Computed values

1. Ru2Al3 [#139], He_i, another low-energy site, He with 1 Al and 1 Ru neighbors, 1.14 Å from the nearest ideal Al lattice position: r2SCAN shortest He-Al distance 1.63 Å, shortest He-Ru distance 2.00 Å